| formula | symmetry | method | alloy formation enthalpy from the Pm parent compounds ScGaAl2N4 and ScGaIn2N4 [meV atom⁻¹] |
|---|---|---|---|
| ScGaAlInN4 | Pm | optB88-vdW | 49.45 |